Calculated properties

PBE predicts that tetragonal SrHfO3 in I4/mcm (-2.4% biaxial strain in the (001) plane) has a lattice parameter along the a axis of 5.640 Å, a c lattice constant of 8.435 Å, a mass density of 7.775 g/cm^3, a mean NN distance of 2.172 Å, a minimum first-shell coordination distance d_min of O of 2.052 Å and a maximum first-shell O–neighbour separation r_max of 2.109 Å. In the lab, unstrained SrHfO3 (orthorhombic perovskite, Pnma) shows a density of 7.6 g/cm³.
PBE predicts that CrTlZr in P6₃/mmc has a heat of formation of 0.23 eV/atom.